Crystal  Space group  Method  Remark  Result
iron thallium germanide (Fe₃TlGe₂)  No. 191  DFT (PBEsol)  not the ground state  density 9.558 g/cm³; mean distance to the nearest neighbour 2.468 Å; lattice constant a 5.182 Å; lattice constant c 3.864 Å; mean distance from the Tl site to its 6 nearest neighbours 2.591 Å
vanadium gallium fluoride (VGaF₃)  No. 221  MS1  -  mean electron effective mass 0.51 electron masses